r²SCAN+rVV10 gives La2CuSbS5 in Pnma a static dielectric constant of 43.
PBE0 predicts that LuBO3 in P63/m has a static dielectric constant of 8.
r2SCAN meta-GGA gives Li4Al2Ti5Nb4O25 in P1 a static dielectric constant of 38.
r²SCANh gives LiSi2As3 in Cmc21 a static dielectric constant of 11.
r2SCAN meta-GGA predicts that CsRbHfWB2O9 in C2 has a static dielectric constant of 8.
r²SCAN+rVV10 predicts that NaInTe2 in I4/mcm has a static dielectric constant of 19.
r²SCANh predicts that Cu2SnSiSe4 in P3121 has a static dielectric constant of 32.
r²SCANh predicts that PbSiO3 in Pm-3m has a static dielectric constant of 95.
PBE0 gives CsReO4 in P21/c a static dielectric constant of 5.
PBEsol+U predicts that MnZrF6·5H2O in C2 has a static dielectric constant of 7.
r²SCAN+U, with HSE06's ε∞ predicts that MnV5O12 in Pm has a static dielectric constant of 139.
r2SCAN meta-GGA gives Ac2O3 in P-3m1 a static dielectric constant of 24.
r²SCANh gives V2O5 in P21/c a static dielectric constant of 25. As measured, V2O5 (Pmmn) has a static permittivity of 13.84.
r²SCAN+rVV10 predicts that LiBF4 in Cmcm has a static dielectric constant of 5.
r²SCANh predicts that La2GaN3 in C2/c has a static dielectric constant of 36.
r²SCAN+rVV10 predicts that W3MoSe8 in P-6m2 has a static dielectric constant of 12.
r2SCAN meta-GGA gives orthorhombic Sc2W3O12 a static dielectric constant of 8.
r²SCAN+rVV10 gives InSi2P in Pmn21 a static dielectric constant of 13.
r²SCAN+rVV10 gives Bi2SnTe4 in R-3m a static dielectric constant of 126.
r2SCAN meta-GGA gives MnSi3P5 in P1 a static dielectric constant of 22.
r²SCAN0 predicts that LaAsO4 in P6222 has a static dielectric constant of 9.
r²SCAN+U, with HSE06's ε∞ predicts that Na6Cu3Ti2SnO12 in C2/m has a static dielectric constant of 17.
HSE06 hybrid DFT gives TiO2 in Pbcn a static dielectric constant of 301. When TiO2 (rutile, P42/mnm) is measured, the static permittivity is 173 (single crystal, along the principal crystal axis).
r2SCAN meta-GGA predicts that RuTa2O6 in P42/mnm has a static dielectric constant of 46.
r²SCAN+U, with HSE06's ε∞ predicts that double perovskite Ba2NiWO6 has a static dielectric constant of 20. In the lab, Ba(Ni0.5W0.5)O3 (alloy, Fm-3m) shows a static permittivity of 18 (ceramic, microwave frequency).
r2SCAN meta-GGA gives Na2Al4O7 in P-1 a static dielectric constant of 13.
HSEsol gives GeSe in P63mc a static dielectric constant of 8.
r²SCAN, with HSE06's ε∞ gives GdWN3 in Pna21 a static dielectric constant of 56.
HSEsol gives CdAlSiAs3 in Cc a static dielectric constant of 12.
r²SCAN+U, with HSE06's ε∞ predicts that Na3CaFe2(PO4)3 in P-1 has a static dielectric constant of 13.
r²SCAN+rVV10 gives Ag2ZnSnTeS3 in Cm a static dielectric constant of 11.
r2SCAN meta-GGA predicts that Y2Ti2O7 in P21 has a static dielectric constant of 29.